First-principles data

1. Rb2Os3O5Cl7 [C2/c], neutral O vacancy, site 4a at 0 0 0, O-rich: DFT (r2SCAN) ΔEf without atomic relaxation 4.26 eV, change in total magnetic moment 2.1 μB
2. D019 WIr₃, Vac_W⁰ defect, under tungsten-rich conditions: DFT (r2SCAN) ΔEf without atomic relaxation 2.39 eV, change in total magnetic moment 0.0 μB